First-principles data

- a-HfO2 with F coverage of 6.7 nm⁻², C atom (bonded to 3 H and Al; C-Al 1.94 Å) of intact adsorbed AlMe3, at a coverage of 0.84/nm²: HSE06 ΔSCF on r²SCAN+rVV10 geometries (remark: not checked against measurements; one small patch, and a learned potential made the glass; the surface is metastable, as it has a lower form) core-level C 1s binding-energy shift (relative to C bonded to 3 H and Al in gaseous AlMe3) -1.15 eV
- amorphous SiO2 with a surface Si-CH3 density of 4.1 nm⁻², C atom (bonded to 3 H and C; one of 4 alike) of intact adsorbed Hf(OEt)4, at a coverage of 0.34/nm²: r²SCAN ΔSCF on r²SCAN+rVV10 geometries (remark: not checked against measurements; one small patch, and a learned potential made the glass) core-level C 1s binding-energy shift (relative to C bonded to 3 H and C in gaseous Hf(OEt)4) -0.96 eV, initial-state part of the C 1s shift (relative to C bonded to 3 H and C in gaseous Hf(OEt)4) -0.21 eV, final-state (screening) part of the C 1s shift (relative to C bonded to 3 H and C in gaseous Hf(OEt)4) -0.75 eV
- H-covered Ru(0001) (θ = 1 ML, fcc sites), C atom (in C8H22N2Si; bonded to 3 H and C; C-C 1.52 Å; one of 5 alike) of reacted SiH2(NHtBu)2 (turned into C8H23N2Si (with H from the slab, on Ru)), at a coverage of 0.63/nm²: RPBE ΔSCF on r²SCAN+rVV10 geometries (remark: not checked against measurements; other products may be lower; the hole is probably overscreened in this small cell) core-level C 1s binding-energy shift (relative to C bonded to 3 H and C in gaseous SiH2(NHtBu)2, after adding the adsorbate-free surface's work function) 0.09 eV
- a-Al2O3 (7.2 OH/nm²), C atom (bonded to H and 2 C; one of 3 alike) of intact adsorbed pyridine, at a coverage of 0.90/nm²: PBEsol ΔSCF on r²SCAN+rVV10 geometries (remark: not checked against measurements; one small patch, and a learned potential made the glass; the surface is metastable, as it has a lower form) core-level C 1s binding-energy shift (relative to C bonded to H and 2 C in gaseous pyridine, a mean over 3 such atoms) 0.13 eV
- bare GaN(10-10), C atom (bonded to H and 2 C; one of 4 alike) of intact adsorbed MgCp2, coverage 1.01 per nm²: PBEsol ΔSCF on r²SCAN+rVV10 geometries (remark: not checked against measurements; partly dissociated, with a bond stretched by over 18%) core-level C 1s binding-energy shift (relative to C bonded to H, 2 C and Mg in gaseous MgCp2) -0.57 eV
- bare TiN(100), C atom (in C10H24N3W; bonded to N and 3 C; one of 2 alike) of the adsorbed product of the step W(NtBu)2(NMe2)2 → W(NtBu)2(NMe2)* + NMe2*, coverage 0.86 per nm²: r²SCAN ΔSCF on r²SCAN+rVV10 geometries (remark: not checked against measurements; the product may have lower forms; the hole is probably overscreened in this small cell; a charge-transfer final state, so the main line may lie higher) core-level C 1s binding-energy shift (relative to C bonded to N and 3 C in gaseous W(NtBu)2(NMe2)2, after adding the adsorbate-free surface's work function) -1.50 eV, final-state (screening) part of the C 1s shift (relative to C bonded to N and 3 C in gaseous W(NtBu)2(NMe2)2, after adding the adsorbate-free surface's work function) -1.44 eV
- distorted cubic TaN(100) without adsorbates, C atom (bonded to H, N and 2 C; one of 2 alike) of intact adsorbed SiH3(NiPr2), at a coverage of 0.65/nm²: r²SCAN ΔSCF on r²SCAN+rVV10 geometries (remark: not checked against measurements; the thin slab distorts; the surface is metastable, as it has a lower form; the slab is probably too thin, so it may be 0.4 eV off; at best metastable, as a reacted form is lower; the hole is probably overscreened in this small cell) core-level C 1s binding-energy shift (relative to C bonded to H, N and 2 C in gaseous SiH3(NiPr2), after adding the adsorbate-free surface's work function) -1.46 eV, final-state (screening) part of the C 1s shift (relative to C bonded to H, N and 2 C in gaseous SiH3(NiPr2), after adding the adsorbate-free surface's work function) -1.70 eV
- pristine p(2×2)-reconstructed Ge(100) with buckled dimers, C atom (in C8H13Pt; bonded to 3 H and C) of reacted Pt(MeCp)Me3 (split into C8H13Pt (on Ge) and CH3 (on Ge)), at a coverage of 0.78/nm²: PBEsol ΔSCF on r²SCAN+rVV10 geometries (remark: not checked against measurements; other products may be lower) core-level C 1s binding-energy shift (relative to C bonded to 3 H and C in gaseous Pt(MeCp)Me3) -0.52 eV
- bare Cu(111), C atom (bonded to 3 H and C; one of 2 alike) of intact adsorbed HNEt2, coverage 1.14 per nm²: r²SCAN ΔSCF on r²SCAN+rVV10 geometries (remark: not checked against measurements; the hole is probably overscreened in this small cell) core-level C 1s binding-energy shift (relative to C bonded to 3 H and C in gaseous HNEt2, after adding the adsorbate-free surface's work function) -0.73 eV, final-state (screening) part of the C 1s shift (relative to C bonded to 3 H and C in gaseous HNEt2, after adding the adsorbate-free surface's work function) -2.12 eV
- bare β-Si3N4(0001), C atom (bonded to 2 H and C, and to Si of the surface) of intact adsorbed C2H4, coverage 0.67 per nm²: HSE06 ΔSCF on r²SCAN+rVV10 geometries (remark: not checked against measurements; the surface is metastable, as it has a lower form) core-level C 1s binding-energy shift (relative to C bonded to 2 H and C in gaseous C2H4) -1.44 eV
- bare Si0.5Ge0.5(100), with buckled dimers (p(2×2)), C atom (bonded to H and 2 O) of intact adsorbed HCOOH, coverage 0.82 per nm²: HSE06 ΔSCF on r²SCAN+rVV10 geometries (remark: not checked against measurements; one random arrangement of the alloy; less sure, as electrons probably drifted into a level that the hole pulls down) core-level C 1s binding-energy shift (relative to C bonded to H and 2 O in gaseous HCOOH) -2.30 eV
- SiO2/4H-SiC (polar faces, model 4), C atom (bonded to 1 H at 1.07 Å and 3 Si at 1.82 to 1.85 Å; bonded to the added H; 1.5 Å into the 4H-SiC from the interface at the Si face (0001) of 4H-SiC) at a regular C-C bond with added 2 H (charge 0; 0.6 Å into the 4H-SiC from the interface at the Si face (0001) of 4H-SiC) in a stack: HSE06 ΔSCF (remark: atoms' shifts narrowly missed their lab check; one small model of the interface; the named bond stays whole, and another breaks) core-level C 1s binding-energy shift (relative to the mean line inside the 4H-SiC without the defect) -0.37 eV
- hydroxylated wurtzite ZnO(0001) surface with 5.6 OH per nm² in bridge sites, C atom (in C3H10NOSn; bonded to 3 H and N; one of 2 alike) of the adsorbed product of the step O-SnMe(NMe2)2* + H2O → O-SnMe(NMe2)(OH)* + HNMe2 (earlier: SnMe(NMe2)3 binds at O-H and loses NMe2 as HNMe2), at a coverage of 0.92/nm²: PBEsol ΔSCF on r²SCAN+rVV10 geometries (remark: not checked against measurements; the slab has an unscreened polarization field; the product may have lower forms) core-level C 1s binding-energy shift (relative to C bonded to 3 H and N in gaseous SnMe(NMe2)3) -1.95 eV
- clean (110) surface of tantalum, C atom (bonded to 3 H and N; one of 2 alike) of intact adsorbed SiMe3(NMe2), at a coverage of 0.81/nm²: RPBE ΔSCF on r²SCAN+rVV10 geometries (remark: not checked against measurements) core-level C 1s binding-energy shift (relative to C bonded to 3 H and N in gaseous SiMe3(NMe2), after adding the adsorbate-free surface's work function) -0.62 eV
- clean (110) surface of tungsten, C atom (in C5H5; bonded to H and 2 C, and to W of the surface; C-C 1.47 to 1.48 Å, C-surface W 2.36 Å; one of 2 alike) of the adsorbed product of the step CoCp2 → Co(C5H5)* + C5H5*, at a coverage of 0.88/nm²: RPBE ΔSCF on r²SCAN+rVV10 geometries (remark: not checked against measurements; the product may have lower forms) core-level C 1s binding-energy shift (relative to C bonded to 4 H in gaseous CH4, after adding the adsorbate-free surface's work function) -1.92 eV
- bare Si(100), with buckled dimers (p(2×2)), C atom (bonded to N and 3 C) of intact adsorbed Ta(NtBu)(NEt2)3, coverage 0.42 per nm²: HSE06 ΔSCF on r²SCAN+rVV10 geometries (remark: not checked against measurements; at best metastable, as a reacted form is lower) core-level C 1s binding-energy shift (relative to C bonded to N and 3 C in gaseous Ta(NtBu)(NEt2)3) 0.45 eV
- 4H-SiC in P6_3mc, pair made of an oxygen substitutional on carbon and a titanium substitutional on silicon, 4H polytype, charge +2, on the C site with 4 Si at 1.88 to 1.90 Å and the Si site with 4 C at 1.88 to 1.89 Å, atom: C with 3 Si at 1.87 to 1.88 Å and 1 Ti at 1.97 Å, 2.0 Å from the defect: r²SCAN ΔSCF (remark: such values missed their lab check) core-level C 1s binding-energy shift (relative to the same site in the perfect crystal) 0.45 eV, core-level C 1s binding-energy shift (relative to the mean over C's sites in the perfect crystal) 0.42 eV, initial-state part of the C 1s shift (relative to the same site in the perfect crystal) 0.64 eV, final-state (screening) part of the C 1s shift (relative to the same site in the perfect crystal) -0.19 eV
- bare InP(110) surface, C atom (bonded to O and 2 C; one of 2 alike) of intact adsorbed acetylacetone (enol), at a coverage of 0.68/nm²: PBEsol ΔSCF on r²SCAN+rVV10 geometries (remark: not checked against measurements; less sure, as electrons probably drifted into a level that the hole pulls down) core-level C 1s binding-energy shift (relative to C bonded to O and 2 C in gaseous Hacac, C-O 1.25 Å, C-C 1.43 to 1.50 Å) -1.13 eV
- hydroxylated (001) surface of anatase TiO2 with 4.7 terminal OH groups per nm², C atom (in C6H16N2Ti; bonded to 3 H and C; one of 2 alike) of the adsorbed product of the step O-H* + O-Ti(NEtMe)3* → (O)2Ti(NEtMe)2* + HNEtMe (earlier: Ti(NEtMe)4 binds at O-H and loses NEtMe as HNEtMe), at a coverage of 0.78/nm²: PBEsol ΔSCF on r²SCAN+rVV10 geometries (remark: not checked against measurements; the real surface's full reconstruction is left out; the product may have lower forms) core-level C 1s binding-energy shift (relative to C bonded to 3 H and C in gaseous Ti(NEtMe)4) 0.27 eV